Calculated properties

tellurobismuthite (bismuth telluride), Na_Bi center by DFT-HSE06 → r_min(Na–Te), charge state q = -2 3.13 Å, off-center displacement of Na (charge state -2) 0.02 Å